DFT results

CuMg2InS4 (I-42m); r2SCAN, without spin-orbit coupling, over all directions; electron band mass 0.25 mₑ
ZnAlAsS (R3m); r2SCAN+rVV10, without spin-orbit coupling, over all directions; electron band mass 0.21 mₑ
PtN2 (Pa-3); r2SCAN, without spin-orbit coupling, over all directions; electron band mass 0.60 mₑ
Ag2SnTe2Se (Cmc21); r2SCAN+rVV10, without spin-orbit coupling, over all directions; electron band mass 0.07 mₑ